Calculated properties

r²SCAN+rVV10 predicts that a reorganized amorphous Ta2O5 surface with OH termination after HCl adsorption to a coverage of 4.7 nm⁻² (1.27 nm² surface cell) (remark: a rebuilt layer, which a real surface needn't reach; from a provisional projection; one patch of a glass that a learned potential made; the starting surface has a lower form) has a mean ICOHP of the intact back bonds to O before the modification (surface Ta bonded to 1 Cl of the added atoms) of -6.35 eV and a mean ICOHP of the intact back bonds to O after the modification (surface Ta bonded to 1 Cl of the added atoms) of -6.11 eV. HISS predicts that a palladium-on-tin substitution (PdSn) in tetragonal rutile SnO2 (spin magnetic moments of 0 and 1 μB in charge states 0 and -1, respectively) (remark: this method missed its lab check) has a transition level above valence band (0/-1) of 3.14 eV and a transition level below conduction band (0/-1) of 0.91 eV. r²SCAN gives a calcium-on-lanthanum substitution paired with a nitrogen-on-oxygen substitution (CaLa–NO) in rhombohedral LaAlO3 (in the q = +2 charge state) (remark: such values missed their lab check, which had only other elements) an initial-state Al 2p binding-energy shift from the perfect crystal (one atom 2.6 Å from the defect's centre) of 0.21 eV and an initial-state Al 2p binding-energy shift from the perfect crystal (one atom 2.8 Å from the defect's centre) of 0.27 eV. r²SCAN on HSE06 geometries predicts that C on O's site next to Cl on O's site in α-Al2O3 [R-3c] (charge 0, spin 1/2, about C1 symmetry, nucleus: Al with 5 O at 1.78 to 2.03 Å and 1 Cl at 2.28 Å, 4.86 Å from the atom with the most spin) has a net spin on the atom (in its Voronoi cell) of 0.015 electrons. r²SCAN on HSE06 geometries gives Ge on Si's site next to Hf on Si's site in α-quartz SiO2 [P3221] (charge -1, spin 1/2, about C1 symmetry, nucleus: O with 1 Si at 1.59 Å and 1 Ge at 1.81 Å, 1.81 Å from the atom with the most spin) (remark: a lower, rearranged state exists; in a test radical the isotropic part was over 25% off the all-electron value) an isotropic ¹⁷O hyperfine coupling a of -53.5 MHz and an axial ¹⁷O hyperfine coupling b (A∥ = a + 2b) of -7.22 MHz. r²SCAN on HSE06 geometries predicts that a nickel-on-aluminum substitution (NiAl) in wurtzite AlN [P63mc] (charge -1, spin 1, about Cs symmetry, nucleus: Al with 4 N at 1.86 to 1.90 Å, 3.04 Å from the atom with the most spin) has a quadrupole coupling eQVzz/h of ²⁷Al of -2.29 MHz and a net spin on the atom (in its Voronoi cell) of 0.003 electrons. r²SCAN ΔSCF on r²SCAN+rVV10 geometries gives a Cl atom (in Cl3Ge; bonded to Ge, and to Hf of the surface; one of 2 alike) of reacted GeCl4 (split into Cl3Ge (on Hf and O) and Cl (on Hf)) on HfO2(-111) (monoclinic, clean surface) (adsorption density 0.76 nm⁻²) (remark: not checked against measurements; other products may be lower) a core-level Cl 2p3/2 binding-energy shift (relative to Cl bonded to Ge in gaseous GeCl4) of -0.96 eV, an initial-state part of the Cl 2p3/2 shift (relative to Cl bonded to Ge in gaseous GeCl4) of 0.27 eV and a final-state (screening) part of the Cl 2p3/2 shift (relative to Cl bonded to Ge in gaseous GeCl4) of -1.23 eV. rev-vdW-DF2 gives the band of the antisymmetric C-H stretch of CH3 bonded to Mo and Si (2 modes per cell) at the reacting site before the step F* + SiMe3* → SiMe3F (earlier: SiMe3F dissociates at its bond to F) on bare Mo(110) (1.1 nm² cell) (remark: not checked against measurements) an infrared intensity (per cell, field normal to the surface) of 0.0 km/mol. HSE predicts that a nitrogen antisite on the boron site (NB) in cubic BN (charge +1, spin 1/2, about C3v symmetry, nucleus: N with 3 N at 1.46 Å, part of the defect, 2.03 Å from the atom with the most spin) has an isotropic ¹⁴N hyperfine coupling a of 129 MHz, an axial ¹⁴N hyperfine coupling b (A∥ = a + 2b) of 19.0 MHz, a quadrupole coupling eQVzz/h of ¹⁴N of -7.29 MHz, a field-gradient asymmetry η of 0.00, a net spin on the atom (in its Voronoi cell) of 0.305 electrons and a net s spin on the atom (in its PAW sphere) of 0.042 electrons. RPBE predicts that BP [F-43m] (pure shear stress on the (111) plane in the [-1-12] direction) (remark: not checked against measurements) has an engineering shear strain at the peak stress of 25.6 %. r²SCAN molecular dynamics gives one impact of a neutral 75 eV Ar atom on bare Ru(0001) (incident along the normal, aimed at a point 0.1 Å from the middle of the widest gap between the top atoms, on a line that passes 1.46 Å from Ru at the top and 1.58 Å from Ru at the top, slab at 0 K, depths below the host's highest atom, negative above it) (remark: one trajectory, not a mean) a distance from the projectile to its nearest atom (at 22.5 fs) of 1.61 Å, a distance from the projectile to its nearest atom (at 27.3 fs) of 1.45 Å, a distance from the projectile to its nearest atom (at 30.5 fs) of 1.29 Å, a distance from the projectile to its nearest atom (at 40 fs) of 1.97 Å, a distance from the projectile to its nearest atom (at 62.2 fs) of 2.50 Å and a distance from the projectile to its nearest atom (at 92.5 fs) of 3.33 Å. optB88-vdW//rev-vdW-DF2 predicts that NiCp(NO) adsorbed on Si-terminated NiSi2(111) precovered with 7.8 H per nm² (surface cell area 1.15 nm²) (remark: the same calculation in rev-vdW-DF2 missed its lab check on clean surfaces; the layer rearranges into a higher form than its reference, and a lower one may exist) has an adsorption energy (negative if bound) of -0.60 eV and a change in adsorption energy from the clean surface (positive if weaker) of 1.11 eV. DD-r²SCAN predicts that a vacant phosphorus site (VP) in zinc blende GaP (spin magnetic moments of 1 and 0 μB in charge states 0 and -1, respectively) (remark: one charge is never the lowest (negative U); one vibration describes it poorly; from an extrapolated curve; such barriers missed their lab check, and real ones can be far lower) has a classical capture barrier from the configuration-coordinate curves (hole capture at charge -1) of 0.68 eV. r²SCAN+rVV10 predicts that Ir_4 on TiN(111):NH, with NH in all sites of the next N layer (remark: an idealized termination; this method missed its lab check; reactions weren't searched for, so a lower one may exist) has an energy of a form that breaks surface bonds, relative to the lowest intact form of -3.39 eV. harmonic transition-state theory on optB88-vdW//rev-vdW-DF2 predicts that the surface step Si2H6* + Br* → SiH3SiH2* + HBr* on the Si-terminated TaSi2(10-12) surface carrying 7.9 preadsorbed Br per nm² (surface cell area 1.53 nm²) (remark: the same calculation in rev-vdW-DF2 missed its lab check on clean surfaces' barriers; the surface itself rearranges; it may split as it lands; the layer rearranges into a higher form than its reference, and a lower one may exist; an adsorbed state may be short-lived; the layer has a lower arrangement that the search missed; the barrier may be too high, as the path starts above the reactants' lowest state; may include a further rebuilding of the surface) has a log10 of the forward rate constant in s⁻¹ (200 °C, per site at unit coverages) of -7.8, a log10 of the forward rate constant in s⁻¹ (300 °C, per site at unit coverages) of -4.5 and a log10 of the forward rate constant in s⁻¹ (400 °C, per site at unit coverages) of -2.2. harmonic transition-state theory on RPBE//rev-vdW-DF2 gives Al(CH3)2* → Al(CH3)* + CH3* on the Al/Rh-terminated RhAl(110) surface with 9.9 preadsorbed Al atoms/nm² (surface cell area 1.01 nm²) (remark: the saddle is mainly another motion than the bond's breaking) a log10 of the forward rate constant in s⁻¹ (200 °C) of 12.6, a log10 of the forward rate constant in s⁻¹ (300 °C) of 12.6, a log10 of the forward rate constant in s⁻¹ (400 °C) of 12.6 and a log10 of the backward rate constant in s⁻¹ (300 °C, per site at unit coverages) of 0.8. r²SCAN+rVV10 gives the etch step *RuBr + *Br → RuBr2(g) (the Ru is an adatom, and takes Br from the terrace) on RuAl(110) with 1.0 Br per nm² on its terrace (1.00 nm² surface cell) (remark: not checked against measurements; a higher saddle may lie on the way; r2SCAN+rVV10's magnetism here may be an artefact; the open-shell product is less sure) an overall barrier (largest rise from any state to a later one, desorption included) of 5.04 eV. r²SCAN+rVV10 predicts that a Si atom (in SiH2; bonded to 2 H, and to N and Si of the surface) of reacted Si2H6 (split into SiH2 (on N and Si), H (on Si) and SiH3 (on N and Si)) on bare β-Si3N4(0001) (coverage 0.67 per nm²) (remark: the surface is metastable, as it has a lower form; other products may be lower) has a shortest bond length Si-H of 1.48 Å, a longest bond length Si-H of 1.49 Å, a bond length Si-N (to the surface) of 1.76 Å, a bond length Si-Si (to the surface) of 2.36 Å and a height above the adsorbate-free surface's top heavy atom of 1.1 Å. DFT-LDA predicts that a SnS-type single-layer PbGeSSe (top sublayer Ge + S, bottom sublayer Pb + Se) (PE phase, fixed FE cell) (remark: not checked against measurements) has an energy relative to the polar form of 245.11 meV per 4-atom cell. r²SCAN gives K migration by the vacancy mechanism in Mo3Si [Pm-3n] (on Mo's site, paired with a vacancy of Mo) a Bader charge of K (at the transition state) of 0.45 e, a magnetic moment of K (at the transition state) of 0 μB, a relaxation volume (at the transition state) of 7.7 Å³, a shortest K-Mo distance (at the transition state) of 2.41 Å and a shortest K-Si distance (at the transition state) of 2.77 Å. harmonic transition-state theory on optB88-vdW//rev-vdW-DF2 gives CH3CCC(CH3)O(a) → CH3CCCCH3(a) + O(a) on CoSi2(110)-Co/Si (remark: the same calculation in rev-vdW-DF2 missed its lab check on barriers; the saddle has no imaginary mode on a rigid slab) a log10 of the forward rate constant in s⁻¹ (200 °C) of 3.7, a log10 of the forward rate constant in s⁻¹ (300 °C) of 5.2, a log10 of the forward rate constant in s⁻¹ (400 °C) of 6.2, a log10 of the backward rate constant in s⁻¹ (300 °C, per site at unit coverages) of -2.6 and a log10 of the reaction probability per collision from the gas (300 °C) of 0.0. ωB97M-V/C-PCM//B3LYP-D4 predicts that Si–N bond cleavage in Si(CH3)2(NH2)-NHSiH3 (SiCN cluster model) by HO2⁻ in aqueous solution with the anion's O–O bond left intact (3 additional explicit H₂O, etchant at 1 mol L⁻¹, associative reaction path) (remark: this method missed its lab check) has a Gibbs energy of the reactant complex relative to the separated reactants (25 °C) of 19.9 kJ/mol, a Gibbs energy of the first transition state relative to the separated reactants (Si-O forms, 25 °C) of 71.0 kJ/mol, a Gibbs energy of the intermediate relative to the separated reactants (adduct, 25 °C) of 55.0 kJ/mol, a Gibbs energy of the second transition state relative to the separated reactants (Si-N breaks and H transfer, 25 °C) of 85.9 kJ/mol and a Gibbs energy of the product complex relative to the separated reactants (25 °C) of 0.5 kJ/mol. PBEsol on HSE06 geometries predicts that a tellurium-on-oxygen substitution (TeO) in monoclinic Ga2O3 (charge +1, spin 1/2, on the O site with 3 Ga at a mean 1.91 Å, about Cs symmetry, nucleus: Ga with 6 O at 1.94 to 2.10 Å, 4.37 Å from the atom with the most spin, mean of 2 alike) (remark: this charge is never the stable one) has a quadrupole coupling eQVzz/h of ⁶⁹Ga of 11.1 MHz and a net spin on the atom (in its Voronoi cell) of 0.005 electrons. r²SCAN with semicore states predicts that an In atom (bonded to 5 O at 2.04 to 2.25 Å) in amorphous InGaO_x (In/Ga = 1/1) (non-defective cell, melt-quench realization 8) (remark: such values missed their lab check, which had only other elements; a learned potential made the glass) has a quadrupole coupling C_Q of ¹¹⁵In of 399 MHz.